Computed values

Compound; Case; Method; Remark; Result
AlCl3 on wurtzite ZnO(0001) fluorinated with 5.6 nm⁻² bridging F; molecularly adsorbed at 0.92 per nm²; r²SCAN+rVV10; "not checked against measurements; partly dissociated, with a bond stretched by over 18%; the slab has an unscreened polarization field; at best metastable, as a reacted form is lower in r2SCAN+rVV10; a bond of the surface opens"; adsorption energy (against half a free Al2Cl6 molecule) -2.96 eV
AlMe3 adsorbed on a free monolayer of WS2; molecularly adsorbed at 0.72 per nm²; r²SCAN+rVV10; not checked against measurements; adsorption energy (against half a free Al2Me6 molecule) 0.03 eV
one H2 molecule on free-standing monolayer h-BN with a six-atom hole (one ring) whose 6 rim atoms each carry one H; -; RPBE-D3(0) on r²SCAN+rVV10 geometries; r2SCAN+rVV10 missed its lab check on the few such cases measured; adsorption energy (in its physisorption well, negative if bound) -0.074 eV
AlMe2Cl adsorbed on Si0.5Ge0.5(100), with OH on each dimer's Si and H on its Ge, on alternate sides of the row; molecularly adsorbed at 0.82 per nm²; rev-vdW-DF2//r²SCAN+rVV10; "not checked against measurements; one random arrangement of the alloy"; adsorption energy (against half a free [AlMe2Cl]2 molecule) -0.79 eV